Formula, Symmetry, Case, Method, Remark, Result
rhenium, P6_3/mmc, substitutional Au (AuRe), PBEsol on r2SCAN geometries, not checked against measurements, "dissolution energy of Au, referenced to bulk Au 0.77 eV"
"a-SiOCN (11 at.% H, Si40O40N18C10H14 supercell)", -, "reaction Si-C + CH3OH → Si-OCH3 + H-C of one molecule with one Si-C bond, at one 1.86 Å bond picked as typical, with the attacked Si bonded to 2 O, 1 N and 1 C, and the leaving C to 2 H and 2 Si at angles of 109°, 110° and 112° to the bond", r2SCAN+rVV10, "barely checked against measurements; the glass is a bond-switching model; probably about 0.2 eV too low, to judge by coupled cluster on molecules", E(TS) − E(free molecule) − E(empty glass) 2.24 eV; Ea (from the molecule's lowest state next to the bond) 3.05 eV
clean m-HfO2(-111), -, "surface Hf atom (bonded to 6 O, and to Cl of the adsorbate; 1.4 Å below the adsorbate-free surface's top heavy atom; Hf-O 2.10 to 2.19 Å, Hf-adsorbate Cl 2.67 Å) beside the adsorbed product of the step SiCl3* → SiCl2* + Cl* (earlier: Si2Cl6 dissociates at its bond to SiCl3; SiCl3 = trichlorosilyl), coverage 0.76 per nm²", r2SCAN ΔSCF on r2SCAN+rVV10 geometries, "its lab check passed, but had no case like this; the product may have lower forms; less sure for a transition metal in a compound", EB(Hf 4f7/2) − EB(substrate Hf 4f7/2) 0.47 eV; initial-state Hf 4f7/2 chemical shift referenced to the substrate signal 0.51 eV; final-state (screening) contribution to the Hf 4f7/2 binding energy shift from the substrate line -0.04 eV
rutile titania, -, "Os-for-Ti substitution (OsTi), net spin 0 μB at charge +4 and 1 μB at charge +3", r2SCAN + one-dimensional multiphonon theory with HSE06 coupling, "an unsure charge correction; depends on the cell's size; the host also self-traps holes; other routes probably dominate; such values missed their lab check badly, and real capture can be far faster", "hole-capture cross section of the +3 charge state at 300 K, direct multiphonon process 8e-20 cm²"
gallium(III) antimonide, F-43m, "in uniaxial strain normal to (110), lateral lattice held", DFT (r2SCAN), -, elastic strain energy per atom under a tensile strain of 1.2% 1.3 meV atom⁻¹; elastic strain energy per atom under a tensile strain of 3% 7.9 meV atom⁻¹; elastic strain energy per atom under a tensile strain of 6% 30.0 meV atom⁻¹; elastic strain energy per atom under a tensile strain of 9% 63.3 meV atom⁻¹; elastic strain energy per atom under a tensile strain of 12% 105.6 meV atom⁻¹; elastic strain energy per atom under a tensile strain of 15% 154.5 meV atom⁻¹
"In-Ga-Zn oxide (amorphous, 3:2:1 metal atomic ratio)", -, "O atom (neighbours Ga at 1.87 Å (which has 4 O), In at 2.18 Å (6 O), In at 2.28 Å (6 O), In at 2.31 Å (6 O)), defect-free, quenched sample 5, 1 eV broadening, energy scale calibrated to ZnO's measured peak", r2SCAN with half a core hole, not checked against measurements; a learned potential made the glass, O K-edge absorption cross section at the 1st of 2 peaks 1.26 Mb; O K-edge XAS intensity at the top of peak 2 of 2 (as a cross section) 1.00 Mb
"fluorinated wurtzite ZnO(10-10), with 11.9 F per nm²", -, "C atom (in C5H7O2; bonded to O and 2 C; one of 2 alike) of reacted acetylacetone (enol) (split into C5H7O2 (on Zn) and H (on O)), coverage 0.75 per nm²", r2SCAN on r2SCAN+rVV10 geometries, "the surface is metastable, as it has a lower form; other products may be lower", ground-state q_Bader(C) 0.71 e; Bader charge of C with the core hole (hole charge included) -0.42 e; core-hole-induced increase in the adsorbate's Bader electron count (overestimates CT) 0.24; difference between the highest and lowest initial-state C 1s shifts of like atoms 0.14 eV
the reaction SiH* → H* + Si* on Si-terminated Mo3Si(110) precovered with 14.8 Si per nm², -, 1.35 nm² cell, optB88-vdW//rev-vdW-DF2, the same calculation in rev-vdW-DF2 missed its lab check on clean surfaces' barriers; the layer has a lower arrangement that the search missed, "ETS(covered) − ETS(clean), both relative to the gas phase 1.07 eV"